{"formula": "amorphous Al2O3 with 7.2 OH per nm²", "case": "reaction AlMe3 → AlMe2* + Me* (AlMe3 = trimethylaluminium) at a full inhibitor layer of aniline (bound by aniline + OH* → C6H6N* + H2O; 4.5 per nm²), 1.11 nm² cell", "xc": "optB88-vdW//r2SCAN+rVV10", "remark": "not checked against measurements; in the adsorbed product the ligand only bridges to the surface; one patch of a glass that a learned potential made; the slab has a lower form", "ΔE_rxn (separated reactants → adsorbed products) [eV]": 1.52}
{"formula": "amorphous HfO2 with 6.7×10¹⁴ OH/cm²", "case": "reaction O-H* + HfCl4 → O-HfCl3* + HCl at a full inhibitor layer of 2,2,6,6-tetramethyl-3,5-heptanedione (enol) (bound by Hthd + OH* → C11H19O2* + H2O; 1.7 per nm²), less one molecule per cell,, 1.19 nm² cell", "xc": "r2SCAN+rVV10", "remark": "not checked against measurements; one patch of a glass that a learned potential made", "reaction energy from the separated reactants to the separated products [eV]": -1.39}
{"formula": "elementary step Ti(NH)F4* → TiF4* + NH* on TiN(100) with mixed N/Ti termination", "xc": "rev-vdW-DF2", "remark": "this method puts whole depositions too far uphill", "reaction energy relative to isolated adsorbed species, without coadsorbate interactions [eV]": 0.85}
{"formula": "the reaction HI* → H* + I* on Si-terminated MnP-type RhSi(011) (axes b < a < c)", "xc": "optB88-vdW//rev-vdW-DF2", "remark": "not checked against measurements", "reaction energy relative to isolated adsorbed species, without coadsorbate interactions [eV]": -1.28}
{"formula": "CH3NH2(ads) → CH2NH2(ads) + H(ads) on Al-terminated RuAl(100)", "xc": "optB88-vdW//rev-vdW-DF2", "remark": "not checked against measurements; the program warned about an electronic state", "reaction energy relative to isolated adsorbed species, without coadsorbate interactions [eV]": -0.07}
{"formula": "the reaction CH3CH2CHCH2* → CH3CHCHCH2* + H* on Rh(211)", "xc": "RPBE//rev-vdW-DF2", "remark": "not checked against measurements", "reaction energy relative to isolated adsorbed species, without coadsorbate interactions [eV]": -0.44}
{"formula": "fully OH-covered 4H-SiC(0001) with one OH on each top Si site", "case": "reaction O-H* + Hf(NMe2)4 → O-Hf(NMe2)3* + HNMe2 (with further changes of bonds; Hf(NMe2)4 = tetrakis(dimethylamido)hafnium), 0.98 nm² cell", "xc": "ωB97M-V//r2SCAN+rVV10", "remark": "not checked against measurements; includes a surface proton's move; on the hexagonally stacked one of this polytype's two terraces; other bonds change too", "ΔE_rxn (separated reactants → adsorbed products) [eV]": -1.53, "reaction energy from the separated reactants to the separated products [eV]": -1.34, "by-product desorption energy [eV]": 0.19}
{"formula": "bare Mo(110)", "case": "reaction [C5H13O2Si]* + Mo(CO)6 → [C5H13O2Si]Mo(CO)5* + CO at a full inhibitor layer of trimethoxy(propyl)silane (bound by Si(nPr)(OMe)3 → SiC5H13O2* + CH2O* + ½ H2; 2.0 per nm²), 1.54 nm² cell", "xc": "r2SCAN+rVV10", "remark": "not checked against measurements", "ΔE_rxn (separated reactants → adsorbed products) [eV]": -1.13, "reaction energy from the separated reactants to the separated products [eV]": 0.91}
{"formula": "elementary step Co(CO)(NO)* → Co(NO)* + CO* on CoAl(110) with mixed Al/Co termination", "xc": "optB88-vdW//rev-vdW-DF2", "remark": "this method puts whole depositions too far uphill", "reaction energy relative to isolated adsorbed species, without coadsorbate interactions [eV]": -0.08}
{"formula": "the reaction Si(CH3)(OH)* → SiCH3* + OH* on W(110)", "xc": "rev-vdW-DF2", "remark": "not checked against measurements", "reaction energy relative to isolated adsorbed species, without coadsorbate interactions [eV]": -0.72}
{"formula": "reaction Ti(N(CH3)2)* + H* → Ti* + HN(CH3)2* on Si-terminated TiSi(210) (axes b < c < a)", "xc": "rev-vdW-DF2", "remark": "this method puts whole depositions too far uphill", "reaction energy relative to isolated adsorbed species, without coadsorbate interactions [eV]": 0.57}
{"formula": "the reaction CH3CH2C* → CH3CHC* + H* on Al/Sc-terminated Al3Sc(111)", "xc": "RPBE//rev-vdW-DF2", "remark": "not checked against measurements", "reaction energy relative to isolated adsorbed species, without coadsorbate interactions [eV]": -0.29}
{"formula": "amorphous SiO2 with 4.1 OH per nm²", "case": "reaction O-H* + (O)2Zr(C5H5)(NMe2)* → (O)3Zr(C5H5)* + HNMe2 (later ligand exchange; following O-H* + ZrCp(NMe2)3 → O-Zr(C5H5)(NMe2)2* + HNMe2 and then O-H* + O-Zr(C5H5)(NMe2)2* → (O)2Zr(C5H5)(NMe2)* + HNMe2; the grafted Zr is bonded to two O of the surface), 1.45 nm² cell", "xc": "r2SCAN+rVV10", "remark": "not checked against measurements; may be largely strain; one patch of a glass that a learned potential made", "reaction energy including product desorption [eV]": 0.24, "E_rxn, adsorbed final state, no desorption [eV]": -0.39, "product desorption energy [eV]": 0.63}
{"formula": "clean Ge(001) 2×1", "case": "reaction Ga (second layer) + Ge (top layer) → Ga (top layer) + Ge (second layer) (direct exchange between the top two layers; the two bonded atoms swap places directly, with no adatom or vacancy to help), 2.56 nm² cell", "xc": "rev-vdW-DF2//r2SCAN+rVV10", "remark": "not checked against measurements", "ΔrE [eV]": -0.28, "E_rxn to the product, at the best site located [eV]": -0.36}
{"formula": "reaction Hf(N(CH3)2)(Cp)* → Hf(Cp)* + N(CH3)2* on Si-terminated HfSi(210) (axes b < c < a)", "xc": "rev-vdW-DF2", "remark": "this method puts whole depositions too far uphill", "reaction energy relative to isolated adsorbed species, without coadsorbate interactions [eV]": 1.02}
{"formula": "CHOH* → HCO* + H* on the Si-terminated C54-TiSi2(111) surface", "xc": "optB88-vdW//rev-vdW-DF2", "remark": "not checked against measurements", "reaction energy relative to isolated adsorbed species, without coadsorbate interactions [eV]": -0.85}
{"formula": "dissociation of Mo(CH3C(CH2)(CH3)N)* into Mo* and CH3C(CH2)(CH3)N* on Si-terminated Mo3Si(110)", "xc": "RPBE//rev-vdW-DF2", "remark": "this method puts whole depositions too far uphill", "reaction energy relative to isolated adsorbed species, without coadsorbate interactions [eV]": 0.05}
{"formula": "CH3CH(C)NC(CH3)NCH(CH)CH3(ads) → CH3CH(CH)NC(CH3)N(ads) + CH3CHC(ads) on Co(0001)", "xc": "RPBE//rev-vdW-DF2", "remark": "not checked against measurements", "reaction energy relative to isolated adsorbed species, without coadsorbate interactions [eV]": -0.53}
{"formula": "reaction Ru(C2H5)Cp(CO)* → Ru(C2H5)(Cp)* + CO* on Ru(10-11)", "xc": "optB88-vdW//rev-vdW-DF2", "remark": "this method puts whole depositions too far uphill; a bond is so stretched that an adsorbate may be little more than its pieces", "reaction energy relative to isolated adsorbed species, without coadsorbate interactions [eV]": 0.02}
{"formula": "wz-CoO(0001) with 5.7 bridging OH nm⁻², as a model of the native oxide on cobalt", "case": "reaction Ru(tmm)(CO)3 → C7H5O3Ru* + H* (by C-H scission, and then H2O leaves to the gas; Ru(tmm)(CO)3 = tricarbonyl(trimethylenemethane)ruthenium) at a full inhibitor layer of acetylacetone (enol) (bound by Hacac + OH* → C5H7O2* + H2O; 2.8 per nm²), less one molecule per cell,, 1.40 nm² cell", "xc": "HSE06-D3(BJ)//r2SCAN+rVV10", "remark": "not checked against measurements; other bonds change too", "ΔE_rxn (separated reactants → adsorbed products) [eV]": -0.02, "reaction energy from the separated reactants to the separated products [eV]": 0.81}
{"formula": "hydroxylated wurtzite ZnO(0001) surface with a bridging OH density of 5.6 nm⁻²", "case": "reaction O-H* + SiH2Cl2 → O-SiH2Cl* + HCl (first ligand exchange), 1.08 nm² cell", "xc": "HSE06-D3(BJ)//r2SCAN+rVV10", "remark": "not checked against measurements; the polar slab has an unscreened field", "best-site reaction energy including product desorption, from separated reactants to separated products (best of the sites found) [eV]": -0.84}
{"formula": "the reaction CH3CH2CH* → CH3CH2C* + H* on Ir(111)", "xc": "rev-vdW-DF2", "remark": "not checked against measurements", "reaction energy relative to isolated adsorbed species, without coadsorbate interactions [eV]": -0.93}
{"formula": "amorphous MoO3, OH coverage 4.1 nm⁻² (native MoOx model)", "case": "reaction Ru(tmm)(CO)3 → Ru(tmm)(CO)2* + CO (Ru(tmm)(CO)3 = tricarbonyl(trimethylenemethane)ruthenium), 1.46 nm² cell", "xc": "optB88-vdW//r2SCAN+rVV10", "remark": "not checked against measurements; may be too low, as electrons probably enter the slab's coarsely sampled conduction band; one patch of a glass that a learned potential made", "ΔE_rxn (separated reactants → adsorbed products) [eV]": 0.51, "reaction energy from the separated reactants to the separated products [eV]": 0.74, "ΔEr for non-interacting reactants going to non-interacting products, with the surface annealed [eV]": 0.59, "by-product desorption energy [eV]": 0.23}
{"formula": "HCl* dissociation to Cl* and H* on the Al/Ir-terminated IrAl(110) surface", "xc": "RPBE//rev-vdW-DF2", "remark": "not checked against measurements", "reaction energy relative to isolated adsorbed species, without coadsorbate interactions [eV]": -1.08}